Simulation summary

r2SCAN+rVV10 shifted to the HSE06 gap run on Pt3Rb2Te4 in Fmmm, orthorhombic finished: computed blueshift of the absorption onset from the bandgap = 0.24 eV, direct absorption onset at α = 10 μm⁻¹ = 2.14 eV, coefficient of direct absorption for 589 nm light = 6.8 per μm, theoretical maximum power conversion efficiency of a 0.5 μm thick solar cell from direct absorption = 23.8 %
r2SCAN+U+rVV10 run on RbMnSeCl6 in P1 finished: average volume per atom = 28.6 Å3/atom